Calculated properties

compound; case; functional; remark; ¹⁷O quadrupolar coupling constant C_Q [MHz]
amorphous InGaZnO4 quenched at 270 K/ps; O atom (bonded to 3 In at 2.04 to 2.08 Å), no defects, quench #2; LAK on r2SCAN geometries; "such values missed their lab check; a learned potential made the glass"; 4.12
amorphous mixed oxide of indium, gallium and zinc in the atomic proportions 2:1:2; "O atom (bonded to 2 In, 1 Ga and 1 Zn; 3.45 Å from the defect) at an O vacancy (charge 0; the missing O was bonded to 2 In and 2 Zn; nearest metals In at 2.0 Å, In at 2.2 Å, Zn at 2.6 Å, Zn at 3.1 Å and In at 3.7 Å)"; HSE06 on r2SCAN geometries; "such values missed their lab check; a learned potential made the glass; it may ionize in a larger cell"; -0.80